DFT results

[r2SCAN meta-GGA] tetragonal ZrTaC2 (space group P4/mmm), spin polarization neglected: formation enthalpy = -0.8 eV/atom
[r2SCAN+U] monoclinic LaV3O6 (space group C2/m): maximum magnetic moment on an individual atom = 1.55 Bohr magnetons, volume magnetization μ0M = 0.20 T, magnetic energy difference ΔE = E_other − EFM (lowest-energy other order) = -113 meV per magnetic atom
[r2SCAN meta-GGA] Al4GeC2 (space group P3): density = 3.44 g/cm^3, energy relative to competing phases = 100 meV/atom, crystal binding energy relative to isolated atoms = 4.83 eV/atom, electronic density of states at the Fermi level N(EF) = 0.09 per eV per atom
[r2SCAN+U, by a search for non-collinear orders] CsFeO2 (space group P42/mnm): net magnetic moment (non-collinear calculation) = 0.00 μB per formula unit